Simulation summary

clean amorphous HfO₂ with adsorbed OH, adsorbed as the whole molecule, 0.84 per square nanometre | r2SCAN+rVV10 (remark: not checked against measurements; one small patch, and a learned potential made the glass) | adsorption energy, negative when adsorption is favourable -2.06 eV